Calculated properties

Task: estimate the hybrid DFT (HSE06) result for Ag<sub>2</sub>LiBr<sub>3</sub> in Cc.
Answer: calculated minimum direct band gap 3.22 eV and bandgap calculated with spin–orbit coupling (SOC) 3.17 eV

Q: What does r2SCAN+rVV10 give for HgRaBr<sub>4</sub> in I4<sub>1</sub>/amd?
A: The calculated minimum direct band gap is 2.77 eV and the bandgap calculated with spin–orbit coupling (SOC) is 2.60 eV.